According to PBEsol, fully quasi-harmonic, cubic zirconium monophosphide has an average linear CTE at 300 K from full quasi-harmonic PBEsol calculations of 8.9 ppm/°C. According to r2SCAN+rVV10, Li5B4C6 (C2/m) has a largest intraband plasma frequency of 4.06 eV and an ωp,max/ωp,mid of 1.1.